First-principles data

According to ωB97M-V/SMD//B3LYP-D4 with 12 explicit outer waters, [Mn(C₃H₃O₄)(H₂O)₄]⁺(aq) = [Mn(C₃H₂O₄)(H₂O)₄](aq) + H⁺(aq) (ligand, in any protonation state: malonate) (remark: this method missed its lab check; the method's mean absolute error on like measurements is 1.6 log units) has an acid dissociation constant (pKa) at 25 °C of 2.1 and a standard Gibbs free energy of reaction at 25 °C of 12.0 kJ/mol.

At the r2SCAN-D4/SMD//B3LYP-D4 with no outer waters and a literature proton hydration energy level, the aqueous equilibrium [Sn(HSO4)(H2O)4]⁺ ⇌ [Sn(SO4)(H2O)3] + H2O + H⁺ (ligand, in any protonation state: sulfate) (remark: the same calculation in ωB97M-V/SMD missed its lab check; the method's mean absolute error on like measurements is 4.0 log units) shows an acid dissociation constant (pKa) at 25 °C of -6.8.